Formula; Symmetry; Method; Result
kagome Fe3Sn2; -; DFT-r2SCAN; formation energy 0.1 eV per atom
ordered AuIn0.5Al0.5O2(10-11); P-3m1, #164; DFT-r2SCAN; surface energy 0.9 J/m²